Calculated properties

formula & symmetry & theory & remark & top zone-centre optical mode [cm-1] \\
\hline
Ti₂Sm₂O₅S₂ & I4/mmm & r2SCAN & without LO-TO splitting & 885 \\